First-principles data

| Crystal | Symmetry | Case | Functional | Remark | Isotropic ⁹¹Zr HFCC [MHz] |
|---|---|---|---|---|---|
| monoclinic ZrO2 | P21/c | Ta on Zr's site next to interstitial H, charge +1, spin 1/2, about C1 symmetry, nucleus: Zr with 7 O at 2.05 to 2.25 Å, 3.4 Å from the atom with the most spin | PBEsol on HSE06 geometries | hardly checked against measurements for such a metal; this charge is never the stable one; the isotropic part is numerically unsure by about 3 MHz; the isotropic part lacks core polarization | -12.3 |
| HZO | Pc | Mn_Hf, polar orthorhombic phase, Hf and Zr in alternate (001) planes, charge -2, spin 5/2, about C1 symmetry, nucleus: Zr with 7 O at 2.06 to 2.26 Å, 3.43 Å from the atom with the most spin | HSE | hardly checked against measurements for such a metal; the isotropic part is numerically unsure by about 3 MHz; the isotropic part lacks core polarization | -0.28 |